| Formula | Space group | Method | B_0 [GPa] |
|---|---|---|---|
| rhombohedral Al6InP6Sb | R3m | PET-OMAD-S (machine-learned potential) | 74 |